Computed values

crystal  symmetry  method  remark  formation energy [eV per atom]
Au2ZnMgK2Se4  C222  DFT (r2SCAN)  -  -0.95
AuRb3I2  Immm  TPSS  doubtful: it includes the strain energy of another functional's geometry  -1.11
AuTa  P4/nmm  optB88-vdW  -  -0.11
Ir2MoTi3  Cmmm  RPA@r2SCAN  -  -0.75
ZnMgBa4  P4/mmm  DFT-PBEsol  -  -0.08
Mg2HgSSe2  P3m1  hybrid DFT (HSE06)  -  -1.06
InAgAuPd  P4_2/mmc  DFT-PBEsol  -  -0.28
Ga3Nb3Ti3ZrHf2  Cmm2  DFT-PBEsol  -  -0.28
Mo6As5P  P-62m  SCAN+rVV10  -  -0.32
GaMoTi2  Fm-3m  PET-OMAD-S (machine-learned potential)  -  -0.33
MoPAs  Cmc21  DFT (LDA)  -  -0.50
MgSc2HfO6  R-3  LAK  doubtful: it includes the strain energy of another functional's geometry  -3.62
InCuTi  P6_3/mmc  DFT (LDA)  -  -0.17
Nb6RuIr  Pm-3  DFT (LDA)  -  -0.31
MgCu4Sn-type Ni4YMg  -  mBEEF  -  -0.40
RbNaMg2P2  P4mm  DFT (r2SCAN)  -  -0.74